First-principles data

[r²SCAN] La3ErO6 (space group #148), window: 120 400: wavenumber of the most intense infrared band in the 120–400 cm⁻¹ region = 264 1/cm, integrated intensity of the strongest infrared band in the 120–400 cm⁻¹ region = 3204 km/mol per formula unit, volume-normalised total infrared band strength in the range 120–400 cm⁻¹ = 50.45 km/mol per Å³, fraction of the full-spectrum IR intensity in the strongest line between 120 and 400 cm⁻¹ = 36 %, maximum zone-center phonon frequency without the nonanalytic correction = 567 1/cm
[r²SCAN] Zr4Os2N (space group #227): calculated VBM–CBM gap = 0.00 eV